Computed values

Crystal, Symmetry, System, Functional, Remark, Result
BaLaPd2Ga2, -, "slab cut parallel to the (11-20) plane, roughly 9 angstroms thick", DFT-PBEsol, -, density of states within about 0.2 eV of the Fermi level 0.741 states/eV per atom
Sn4AsTe2S, P2/m, "neutral Sn interstitial, 32-atom cell, from the pure elements", DFT (r2SCAN), -, formation energy 1.5 eV
Pd6Cu2Ge, P-62m, -, hybrid DFT (HSE06), -, density of states within about 0.4 eV of the Fermi level 0.309 states/eV per atom
WAl3, Pmm2, "neutral aluminum monovacancy (site 1 of 3), Al-rich environment, 32 atoms per supercell", DFT (r2SCAN), -, formation energy 1.3 eV
MgCu2Zn4, R-3m, "(0001) face, film thickness 6.2 Å", mBEEF, doubtful, density of states within about 0.2 eV of the Fermi level 0.385 states/eV per atom
AgZnInTe3, Cm, "(010) surface, 4.5 Å film", PET-OMat-S (machine-learned potential), -, surface energy 0.2 J/m2
MgY4Zn2Al, R-3m, "(10-10) face, film thickness 4.4 Å", hybrid DFT (HSE06), -, density of states within about 0.2 eV of the Fermi level 0.870 states/eV per atom
TlCO2H, -, "slab cut parallel to the (001) plane, approximately 9 Å thick, with S on the outermost O sites", DFT-PBEsol, -, electron affinity 3.7 eV
Zr6AlAs2, -, "slab cut parallel to the (10-10) plane, ≈13-Å-thick layer with the outermost Zr substituted by Sc, indices in the ordered crystal's lattice basis", HISS, -, theoretical band gap 0.0 eV
V3Mo3Sn2, R32, "neutral vanadium monovacancy, cell size N_atoms = 32", hybrid DFT (HSE06), -, density of states within about 0.4 eV of the Fermi level 0.476 states/eV per atom
GaAl3Sb4, Pm, -, DFT-PBEsol, -, theoretical widest gap near the Fermi level 0.520 eV; theoretical gap between filled and empty levels 0.520 eV
RbVBr3, -, "slab cut parallel to the (10-10) plane, approximately 13 Å thick, with Na on the outermost Rb sites", DFT-PBEsol, -, mean distance to the nearest neighbour 2.727 Å; height between the outermost atoms 10.45 Å; distance from a replaced site to the nearest atom of the rest of the film 2.904 Å
CdZn4Se4Te, I-4m2, "(1 0 0) face, film thickness 6.2 Å", DFT (r2SCAN), -, electron affinity 3.7 eV
Pt9ZnSn2, P4/mmm, "bismuth atom occupying a tin lattice site, substituted fraction x = 1/8", PET-OMAD-S (machine-learned potential), -, substitution energy 1.4 eV
ScCo4Al8, Immm, "cadmium atom occupying an aluminum lattice site (next to 5 Al, 4 Co and 1 Sc), substituted fraction x = 1/16", DFT-PBEsol, doubtful: it relaxed to a cell whose proportions differ from the given one's by over 8%, density of states within about 0.4 eV of the Fermi level 0.707 states/eV per atom
IrRh3Cu3, P63/m, -, hybrid DFT (HSE06), -, theoretical band gap 0.0 eV